Computed values

scalar-relativistic r2SCAN predicts that the Na + Rh system (two neutral atoms in free space) (zero of energy at infinitely separated atoms, lowest electronic state obtained) (remark: not checked against measurements) has a potential energy of interaction with the atoms 1.8 Å apart of 1.856 eV, a potential energy of interaction with the atoms 2 Å apart of 0.273 eV, a potential energy of interaction with the atoms 2.2 Å apart of -0.697 eV and a potential energy of interaction with the atoms 2.4 Å apart of -1.176 eV. r2SCAN-D4//ωB97X-D3(BJ) gives the gas-phase dissociative ionization e⁻ + InMe2(tBu) → InMe(tBu) + CH3⁺ + 2 e⁻ (remark: not checked against measurements) a thermochemical onset at 0 K of 12.47 eV. ωB97X-D3(BJ) predicts that the vapor-phase ligand metathesis of MoO$_2$I$_2$ with AlH$_3$ giving MoH(O)$_2$I and AlH$_2$I has an entropy change of the reaction at 298 K and 1 bar of 25.7 J/(mol K) and a zero-point energy difference (products minus reactants) of 4.4 kJ mol⁻¹. r2SCAN+rVV10 gives the reaction Si-Si + NH3 → Si-NH2 + H-Si of one molecule with one Si-Si bond in non-crystalline SiC hydrogenated to 42 at.% H (cell formula Si$_{40}$C$_{44}$H$_{60}$) (one representative bond, r = 2.33 Å, attacked atom Si (neighbors H ×1, C ×1, Si ×2), leaving atom Si (neighbors C ×3, Si ×1, angles to the bond 99°/103°/114°)) (remark: the glass is a bond-switching model) a ZPE of the transition state minus that of the free gas and the empty glass of -0.06 eV. r2SCAN+rVV10 gives SiMe(OMe)3 adsorbed on α-cristobalite SiO2(101) with 4.9 single silanols per nm² (coverage 0.61 per nm², intact) (remark: this method missed its lab check) an energy of adsorption, negative when adsorption is favorable of -1.10 eV. r2SCAN+rVV10 predicts that O3 adsorbed on hydroxylated monoclinic ZrO2(-111), with 4.5 bridging OH per nm² (coverage 0.75 per nm², intact) has a shortest O(adsorbate)-Zr(surface) bond length of 2.43 angstrom, a shortest donor-H-to-acceptor distance in O-H···O hydrogen bonds from the surface of 2.18 angstrom and a largest change in O-O bond length on adsorption of 0.076 angstrom. DD-RSH-CAM gives a Ce$_{Ga}$ center in hexagonal gallium(III) nitride (remark: not checked against measurements) a zero-phonon energy for hole capture at a centre of charge 0 of 2.54 eV, an E$_{rel}$ (h⁺ capture at q = 0) of 0.81 eV, an average vibrational quantum for hole capture by a center of charge 0 of 78 meV, a lower limit on the Huang–Rhys factor for hole capture by a center of charge 0 of 10.3, a classical NMP hole-capture barrier (initial charge state 0) of 0.92 eV and a PL band maximum ħω_max for radiative capture of a VBM hole in charge state 0 of 1.73 eV. RPBE + dilute-defect thermodynamics with r2SCAN vibrations gives a V$_{Zr}$ center in zirconium disilicide (Cmcm) (remark: the same calculation in r2SCAN missed its lab check on diffusion in compounds) a log10 of the equilibrium defect concentration per lattice site at 400 °C in the stoichiometric crystal of -7.7, a log₁₀ of the thermal-equilibrium defect concentration per lattice site at 400 °C for an 0.2 at.% Si excess of -2.6 and a log₁₀ of the thermal-equilibrium defect concentration per lattice site at 400 °C for an 0.2 at.% Zr excess of -17.9. harmonic transition-state theory on optB88-vdW//rev-vdW-DF2 predicts that F atom transfer from adsorbed WOF to the Si-terminated (112) surface of tetragonal WSi$_2$, leaving WO* (remark: the same calculation in rev-vdW-DF2 missed its lab check on barriers) has a log10 of the forward rate coefficient in s⁻¹ at 200 °C of 3.2, a log10 of the forward rate coefficient in s⁻¹ at 300 °C of 4.8, a log10 of the forward rate coefficient in s⁻¹ at 400 °C of 6.0 and a log10 of the reverse rate coefficient in s⁻¹ per surface site at 300 °C, for unit coverages of the reacting species of 1.3. DFT (r2SCAN) gives a freestanding [110]-oriented nanowire, 0.63 nm in diameter, of niobium metal (Im-3m) (8 atoms per unit cell) an average change in bond distances from the unrelaxed bulk cut to the optimized geometry of -5.4 % and a largest center-to-center distance between atoms across the nanowire of 4.8 angstrom. rev-vdW-DF2 predicts that cyclo[CH(SiH2)CHCHCHCH] adsorbed on Si-terminated hexagonal MoSi2(10-11) has a shortest adsorbate-to-substrate Si–Mo bond distance of 2.54 angstrom, a nearest-neighbor distance from adsorbate Si to surface Si of 2.79 angstrom, a shortest adsorbate-to-substrate H–Mo bond distance of 1.82 angstrom, a shortest adsorbate-to-substrate C–Si bond distance of 1.96 angstrom, a maximum Si-H bond length within the adsorbate of 1.76 angstrom and a Si-C bond length of the adsorbed species of 1.93 angstrom. transition-state theory on RPBE with PBEsol's prefactor predicts that a single Ir adatom at a B step (with a triangular microfacet), with Ni in every second site of its edge, of Ir(111) (remark: the same calculation in r2SCAN+rVV10 missed its lab check on barriers; the adatom is metastable, as it's lower once it enters or rearranges the surface; the added element's arrangement is assumed) has a Γ$_{hop}$ per path for step descent at 25 °C of 0.00087 s⁻¹, a Γ$_{hop}$ per path for step descent at 100 °C of 1.1 s⁻¹, a Γ$_{hop}$ per path for step descent at 250 °C of 3400 s⁻¹ and a Γ$_{hop}$ per path for step descent at 400 °C of 300000 s⁻¹. DFT (r2SCAN) predicts that an In atom (bonded to 6 O; 2.83 Å from the defect) at interstitial H (charge -1; as a hydroxyl; nearest metals Ga at 2.5 Å, In at 2.6 Å, Ga at 2.6 Å, In at 2.8 Å and Ga at 2.9 Å) in amorphous ternary oxide containing indium and gallium in a mole ratio of 1 to 2 (remark: not checked against measurements; a learned potential made the glass; metals trap two of the electrons, and in HSE06 such forms are almost never as stable as charge +1; includes a lasting rearrangement of the glass; without the cell's charged background, about 0.2 eV higher per unit of positive charge; with the core hole its sign may differ) has an In 1s XPS binding energy shift (initial-state approximation) referenced to the mean of all In sites in the defect-free film of -0.74 eV and a defect-induced initial-state shift in the In 1s binding energy of the same atom of -0.22 eV. RPBE gives the Al vacancy on Au-terminated fluorite AuAl2(100) (unreconstructed, termination with the lowest surface energy) (remark: not checked against measurements; its lowest form is 2 × Al vacancy plus Al adatom; a lower form of the defect may exist; this ideal face wouldn't be stable in equilibrium) an effective formation energy, measured from the perfectly stoichiometric bulk crystal at 300 °C of 0.28 eV. rev-vdW-DF2 gives RuCp2 adsorbed on Ru(0001), with a full layer of H in fcc hollows (coverage 0.99 per nm², intact) (remark: not checked against measurements) an energy of adsorption, negative when adsorption is favorable of -0.51 eV. r2SCAN-D4//ωB97X-D3(BJ) predicts that the gas-phase dissociative ionization e⁻ + Si(NCO) → Si⁺ + NCO + 2 e⁻ (remark: not checked against measurements) has a thermochemical onset at 0 K of 12.95 eV. LDA on rescaled PBEsol geometries predicts that the (5 -1 1) surface of Al (Fm-3m) (unreconstructed, vicinal to (100)) (remark: not checked against measurements) has a surface energy σ of 1.1 J/m^2. ωB97M-V/C-PCM//B3LYP-D4 gives the aqueous cleavage of the Sn-O bond of Sn(OH)3-OZn(OH)(H2O)2 (a cluster model of an oxide of In, Ga, Zn or Sn, such as IGZO or ITO) by water (extra explicit H2O: 3, medium: pure water, reaction: hydrolysis) (remark: this method missed its lab check; the change with temperature is unreliable; the metal has fewer neighbors than in many solids, so may react far more easily than its film; the metal may hold too few waters; ωB97M-V's barriers on metals are below measured ones; forms with a further bridge, which can be much lower, were left out) a common logarithm of the transition-state theory (TST) rate per bond per second in pure water at 80 °C of 4.8 and a common logarithm of the transition-state theory (TST) rate per bond per second in pure water at 160 °C of 6.1. ωB97X-D3(BJ) predicts that gaseous ZnCl(iPr-amd) (name: chloro(N,N'-diisopropylacetamidinato)zinc) has a Zn–Cl separation of 2.128 angstrom, a shortest distance from the central zinc atom to a ligand nitrogen atom of 2.003 angstrom, a longest Zn–N distance from the central atom to a ligand of 2.008 angstrom, a smallest angle between Zn–Cl and Zn–N bonds at the same Zn atom of 146 °, a maximum bond angle θ(Cl-Zn-N) of 147 ° and a θ_N-Zn-N of 67 °. rev-vdW-DF2 gives the reaction 2/3 AlH3(N(CH3)3)(g) + 1/2 [CoCl2]2(g) → Co(s) + 2/3 AlCl3(g) + 2/3 N(CH3)3(g) + H2(g) (remark: this method missed its lab check, putting depositions too far uphill) an E$_{elec}$(products) − E$_{elec}$(reactants) of -2.71 eV, a ΔG at 200 °C with each gas at 1 bar of -3.28 eV, a ΔG at 300 °C with each gas at 1 bar of -3.39 eV and a ΔG at 400 °C with each gas at 1 bar of -3.50 eV. r2SCAN with HSE06 band edges predicts that a Ge$_{Ti}$ center in rhombohedral barium titanium oxide (optimal growth conditions for doping, Ge at 0 eV and Ti at -4.55 eV on a chemical-potential scale where the pure elements are 0) (remark: not checked against measurements) has a defect formation energy of the +2 charge state for E$_F$ at the valence band edge of 0.07 eV, a defect formation energy of the 0 charge state for E$_F$ at the valence band edge of 0.80 eV and a defect formation enthalpy with the Fermi energy at midgap of 0.80 eV. r2SCAN+SOC + Boltzmann transport with a constant mean free path gives LuIr2 (Fd-3m) (r2SCAN structure) (remark: the same calculation in r2SCAN missed its lab check; the mean Hall coefficient's sign depends on the scattering that is assumed) an ordinary Hall effect (OHE) coefficient at 295 K (weak field, negative for electrons) of 0.292 ×10⁻¹⁰ m³/C. DD-r2SCAN predicts that a H$_{i}$ center in zinc-blende boron monoarsenide (lowest-energy configuration for each charge state) (remark: not checked against measurements) has a donor level (+/0) above E$_v$ of 0.57 eV, a rate of change with pressure of E$_T$ − E$_V$ for the (+1/0) level of 4 meV/GPa and a pressure derivative of the (+1/0) level depth below the conduction-band minimum of -11 meV/GPa. ωB97M-V//ωB97X-D3(BJ) predicts that the gas-phase dissociation NClBr2 → NClBr + Br (remark: not checked against measurements) has a bond cleavage energy at 0 K of 1.03 eV.